Simulation summary

1. amorphous InGaZnO_x (In/Ga/Zn molar ratio 2/1/1), metal with a share of the trapped electrons at an O vacancy holding one H (charge -1; with two electrons trapped on metals): HSE06 ΔSCF on r2SCAN geometries (remark: not checked against measurements; a learned potential made the glass; most sites may ionize in a larger cell; some sites aren't minima in HSE06; some sites include a lasting rearrangement of the glass; most sites are probably less stable than at charge +1) intersite spread in the chemical shift of the In 3d photoelectron binding energy (1σ, restricted to the 17 sites where that atom is In) 0.22 eV
2. amorphous InGaZnO_x (In/Ga/Zn molar ratio 3/1/1), metal atom (of those within 4 Å) whose 1s level changes most at an O vacancy (charge +2): LAK ΔSCF on r2SCAN geometries (remark: not checked against measurements; a learned potential made the glass; some sites aren't minima in HSE06; some sites include a lasting rearrangement of the glass) intersite spread in the chemical shift of the In 3d photoelectron binding energy (1σ, restricted to the 10 sites where that atom is In) 0.28 eV